At the LDA level, PbHg2S3 (space group P3m1) (remark: doubtful: it includes the strain energy of another functional's geometry) shows a ΔEf of -0.3 eV per atom.
At the SevenNet-0 (machine-learned potential) level, Ag₅Al₄ (space group P-1) shows a lowest zone-center optical phonon frequency (negative if imaginary) of 49.93 cm-1.
According to OFR2, GaMnIr₂ (space group P4/mmm) (FM configuration) (remark: doubtful: the average over energy may be far from the value at the Fermi level itself, and can even change the other way) has a near-EF spin polarization of 87.14 %.
According to SG4, HgMg₂Te₃ (space group Imm2) (remark: without LO-TO splitting) has a top zone-centre optical mode of 252 cm-1.
At the optB88-vdW level, VCo2 (space group Immm) (on the lattice of VPt2) (remark: doubtful) shows a DOS within ~0.2 eV of EF of 1.754 states/eV per atom, a mean Fermi velocity ⟨vF⟩ of 2.066 10⁵ m/s, a near-EF spin polarization of -43.02 % and a max. atomic spin moment ms of 1.351 μ_B.
According to evGW0@r2SCAN, HfSi₅N₈ (space group I-4) (+3% (001) biaxial strain) has a calculated Eg (direct) of 4.843 eV.
At the PBEsol level, Ni3Sb (space group I4/mmm) shows a DOS within ~0.2 eV of EF of 0.750 states/eV per atom, a mean Fermi velocity ⟨vF⟩ of 3.912 10⁵ m/s, a polycrystalline shear modulus in the Voigt-Reuss-Hill approximation of 59.79 GPa, an E_Hill of 162.7 GPa, a second-order elastic constant C11 of 263.4 GPa and a second-order elastic constant C12 of 147.9 GPa.
At the r2SCAN level, IrAgS4 (space group P2/m) shows a calculated VBM–CBM gap of 0.2 eV.
At the PBEsol+DMFT level, FeAuBi4 (space group P2/m) shows a largest long-lived d-shell local moment in the paramagnetic state of 1.070 μ_B, a maximum short-time (τ = 0) d-shell moment of 1.955 μ_B and a QP mass enhancement of 2.153.
At the r2SCAN+D4 level, C₈H₄N₂S₂ (space group P2₁/c) (under an applied pressure of 4.5 GPa) shows a calculated Eg (direct) of 2.848 eV.
According to r2SCAN, Hf₄NiGa (space group P4/mcc) has a volumetric mass density of 12.45 g/cm^3, a mean nearest-neighbour distance of 2.690 Å, an a-axis lattice constant of 6.543 Å, a lattice parameter c of 5.249 Å and a ⟨d⟩ from the Ni site to its 10 NNs of 2.703 Å.
According to BEEF-vdW, BaSrCa₂Zn₄Ge₄ (space group C2/m) (with the lattice vectors of BaSrCa₂Zn₄Sn₄) (remark: doubtful) has a DOS within ~0.4 eV of EF of 0.204 states/eV per atom.